With r2SCAN+rVV10//rev-vdW-DF2, we obtain for cyclo[CCH2CHCHCHCH2CH2CH]* → cyclo[CCHCH2CH2CHCHCHCH]* + H* on Si-terminated IrSi(011) (b < a < c) (remark: the same calculation in rev-vdW-DF2 missed its lab check) an energy barrier for the surface reaction from the adsorbed initial state of 0.58 eV.
Calculations on the reaction Mo(cyclo[C(CHCH3)CHCHCHCHCH])* → Mo* + cyclo[C(CHCH3)CHCHCHCHCH]* on Mo(110) with RPBE//rev-vdW-DF2 (remark: close to its periodic image, so may depend on the cell's size) yield an energy barrier for the surface reaction from the adsorbed initial state of 0.49 eV.
With optB88-vdW//rev-vdW-DF2, we obtain for the reaction CCCC* → 2 C2* on Si-terminated C54-TiSi2(111) (remark: the same calculation in rev-vdW-DF2 missed its lab check; the surface itself rearranges) an energy barrier for the surface reaction from the adsorbed initial state of 1.15 eV.
With optB88-vdW//rev-vdW-DF2, we obtain for the reaction Mo(NH)F6* → Mo(HF)NF5* on Mo/N-terminated β-Mo2N(001) (remark: the same calculation in rev-vdW-DF2 missed its lab check; a reactant or product has no intact minimum; further bonds break past the saddle) an energy barrier for the surface reaction from the adsorbed initial state of 0.88 eV.
With rev-vdW-DF2, we obtain for the reaction CH3CHCH* → CH3CCH* + H* on Ru(0001) (remark: this method missed its lab check) an energy barrier for the surface reaction from the adsorbed initial state of 0.39 eV.
Calculations on the surface reaction Ti(NH3)Br3_ads → Ti(NH3)Br2_ads + Br_ads on TiN(100), N/Ti termination with RPBE//rev-vdW-DF2 yield an energy barrier for the surface reaction from the adsorbed initial state of 0.60 eV.
Calculations on cleavage of hydrogen from surface-bound CH3CNCH2, with CH2CNCH2 and H both staying adsorbed, on θ-CuAl2(001) terminated by aluminum with rev-vdW-DF2 (remark: this method missed its lab check) yield an energy barrier for the surface reaction from the adsorbed initial state of 1.15 eV.
With r2SCAN+rVV10//rev-vdW-DF2, we obtain for the reaction Ta(N(CH3)2)2(NH3)* → Ta(HN(CH3)2)(N(CH3)2)(NH2)* on N-terminated ε-TaN(10-11) (remark: the same calculation in rev-vdW-DF2 missed its lab check) an energy barrier for the surface reaction from the adsorbed initial state of 1.31 eV.
Calculations on CFC(O)O* dissociation to CC(O)O* + F* at the (211) surface of rhodium with RPBE//rev-vdW-DF2 yield an energy barrier for the surface reaction from the adsorbed initial state of 0.51 eV.
Calculations on the reaction Al(N(CH3)2)2(CH3O)* → Al(N(CH3)2)2* + CH3O* on Al-terminated Al3Ta(110) with r2SCAN+rVV10//rev-vdW-DF2 (remark: the same calculation in rev-vdW-DF2 missed its lab check) yield an energy barrier for the surface reaction from the adsorbed initial state of 0.86 eV and a transition-state energy referenced to the vapour-phase reactant of -2.81 eV.
With RPBE//rev-vdW-DF2, we obtain for loss of one H from SiH2OC(CH3)(CHC(CH3)(O))* to form SiHOC(CH3)(CHC(CH3)(O))* and H* on mixed Co/Si-terminated CoSi2(110) (remark: the top lies below the separated reactants or products) an energy barrier for the surface reaction from the adsorbed initial state of 0.15 eV.
Calculations on the reaction Al(N(CH3)2)(Cp)* → Al(N(CH3)2)* + (Cp)* on Al/Co-terminated CoAl(110) with optB88-vdW//rev-vdW-DF2 (remark: the same calculation in rev-vdW-DF2 missed its lab check) yield an energy barrier for the surface reaction from the adsorbed initial state of 0.35 eV.
With r2SCAN+rVV10//rev-vdW-DF2, we obtain for N–Si bond cleavage in adsorbed SiN, leaving N* and Si*, on tetragonal WSi2(112) with Si termination (remark: the same calculation in rev-vdW-DF2 missed its lab check; the surface itself rearranges; the saddle has no imaginary mode on a rigid slab) an energy barrier for the surface reaction from the adsorbed initial state of 0.55 eV.
With r2SCAN+rVV10//rev-vdW-DF2, we obtain for splitting of chemisorbed SiF2I2 into adsorbed SiFI2 and a fluorine adatom on Si-terminated MoSi2(112) with the tetragonal structure (remark: the same calculation in rev-vdW-DF2 missed its lab check) an energy barrier for the surface reaction from the adsorbed initial state of 0.96 eV and a transition-state energy referenced to the vapour-phase reactant of 0.40 eV.
With r2SCAN+rVV10//rev-vdW-DF2, we obtain for the decomposition CHNH* → HCN* + H* over MnP-structured RhSi (011), Si termination, axes b < a < c (remark: the same calculation in rev-vdW-DF2 missed its lab check) an energy barrier for the surface reaction from the adsorbed initial state of 1.52 eV.
Calculations on the reaction AlH(Cp)* → AlH* + (Cp)* on Al-terminated γ-TiAl(110) with optB88-vdW//rev-vdW-DF2 (remark: the same calculation in rev-vdW-DF2 missed its lab check) yield an energy barrier for the surface reaction from the adsorbed initial state of 0.48 eV.